| formula | theory | remark | result |
|---|---|---|---|
| orthorhombic dinickel germanide (001)/tetragonal zirconia(100) stack | r²SCAN+rVV10 with HSE06 band edges | this method failed a lab check: a barrier's change between two metals on one substrate | Φ_Bn 2.19 eV; Φ_Bp 3.50 eV |
| pyrite-type palladium diantimonide (111)/α-B6O(10-11) stack, coincidence cell 2 | r²SCAN+rVV10 with HSE06 band edges | this method failed a lab check: a barrier's change between two metals on one substrate | Φ_Bn 1.98 eV; Φ_Bp 0.822 eV |
| I4/mmm WSi2(110) on P-3m1 La2O3(0001) | r²SCAN+rVV10 with HSE06 band edges | this method failed a lab check: a barrier's change between two metals on one substrate | Φ_Bn 1.96 eV; Φ_Bp 3.32 eV |
| α-Ga(111)/2H-AgAlO2(10-10) stack | r²SCAN+rVV10 with HSE06 band edges | this method failed a lab check: a barrier's change between two metals on one substrate | Φ_Bn 0.643 eV; Φ_Bp 2.23 eV |
| hexagonal nickel antimonide (10-10)/tetragonal zirconia(001) stack | r²SCAN+rVV10 with HSE06 band edges | this method failed a lab check: a barrier's change between two metals on one substrate | Φ_Bn 1.38 eV; Φ_Bp 4.31 eV |
| cubic iridium(100)/cubic indium arsenide (100) stack | r²SCAN+rVV10 with HSE06 band edges | this method failed a lab check: a barrier's change between two metals on one substrate | Φ_Bn 0.103 eV; Φ_Bp 0.188 eV |
| cubic titanium nitride (100)/tetragonal strontium hydride bromide (001) stack | r²SCAN+rVV10 with HSE06 band edges | this method failed a lab check: a barrier's change between two metals on one substrate | Φ_Bn 0.454 eV; Φ_Bp 4.32 eV |
| a-BeSiO3 on top of gallium nitride | r²SCAN with hybrid band edges | a learned potential made the glass; this method failed a lab check: barrier for electrons | conduction band offset (insulator relative to the semiconductor) 4.30 eV |
| tetragonal tungsten disilicide (001)/trirutile magnesium bismuthate (100) stack | r²SCAN+rVV10 with HSE06 band edges | this method failed a lab check: a barrier's change between two metals on one substrate | Φ_Bn -0.592 eV; Φ_Bp 1.66 eV |
| tetragonal tin(100)/monoclinic tantalum pentoxide (111) stack, coincidence cell 3 | r²SCAN+rVV10 with HSE06 band edges | this method failed a lab check: a barrier's change between two metals on one substrate | Φ_Bn 0.919 eV; Φ_Bp 3.77 eV |
| titanium disilicide (010) (Cmcm)/cubic sodium selenide (110) stack, coincidence cell 2 | r²SCAN+rVV10 with HSE06 band edges | this method failed a lab check: a barrier's change between two metals on one substrate | Φ_Bn 0.357 eV; Φ_Bp 2.59 eV |
| P63/mmc Sr(0001) on R-3 SbI3(0001) | r²SCAN+rVV10 with HSE06 band edges | this method failed a lab check: a barrier's change between two metals on one substrate | Φ_Bn 0.418 eV; Φ_Bp 1.77 eV |